First-principles data

ordered Ba<sub>0.5</sub>Ca<sub>0.5</sub>S [C2/m]; r2SCAN meta-GGA; E<sub>form</sub> -2.4 eV atom⁻¹
KMnF<sub>6</sub> [R-3]; r2SCAN meta-GGA; E<sub>form</sub> -2.5 eV atom⁻¹